Simulation summary

RPBE//r2SCAN+rVV10 run on otherwise H-covered Si(110), reaction SiH3* + H* → SiH2* + H2(g) (elimination from an adsorbed fragment; the group's H leaves with the other site's H) at two bonded surface atoms (Ge-SiH3 and Ge-H), 1.25 nm² cell (remark: not checked against measurements) finished: ΔE_rxn (separated products, best site found) = 1.30 eV
optB88-vdW//rev-vdW-DF2 run on the reaction CHNH2* → CHNH* + H* on Mo(110) (remark: not checked against measurements) finished: reaction energy for separately adsorbed reactants and products = -1.13 eV
optB88-vdW//rev-vdW-DF2 run on reaction RuO(EtCp)* → RuO* + (EtCp)* on Ru(0001) (remark: this method puts whole depositions too far uphill) finished: reaction energy for separately adsorbed reactants and products = 0.04 eV
optB88-vdW//rev-vdW-DF2 run on reaction TiCpNCl2* → TiNCl2* + (Cp)* on N/Ti-terminated TiN(100) (remark: this method puts whole depositions too far uphill) finished: reaction energy for separately adsorbed reactants and products = -0.17 eV
RPBE//rev-vdW-DF2 run on elementary step Mo(HBr)(NH)Br2* → Mo(NH)Br2* + HBr* on the Mo/N termination of β-Mo2N(001) (remark: this method puts whole depositions too far uphill) finished: reaction energy for separately adsorbed reactants and products = -0.08 eV
rev-vdW-DF2//r2SCAN+rVV10 run on bare Cu(111), reaction [C6H5S]* + Hf(NMe2)4 → NMe2* + [C6H5S]Hf(NMe2)3 (Hf(NMe2)4 = tetrakis(dimethylamido)hafnium) at a full inhibitor layer of benzenethiol (bound by PhSH → C6H5S* + ½ H2; 5.4 per nm²), less one molecule per cell,, 1.48 nm² cell (remark: not checked against measurements) finished: ΔE, separated reactants → adsorbed products = 0.94 eV, reaction energy from the separated reactants to the separated products = 1.35 eV
rev-vdW-DF2 run on carbon-depositing step CNH* → NH* + C* on aluminum-terminated Al3Ti(110) (remark: not checked against measurements) finished: reaction energy for separately adsorbed reactants and products = -0.89 eV
RPBE//rev-vdW-DF2 run on reaction Ir(Me-amd)(CO)2* → Ir(Me-amd)(CO)* + CO* on Al/Ir-terminated IrAl(110), Me-amd: N,N'-dimethylacetamidinate (remark: this method puts whole depositions too far uphill) finished: reaction energy for separately adsorbed reactants and products = -0.84 eV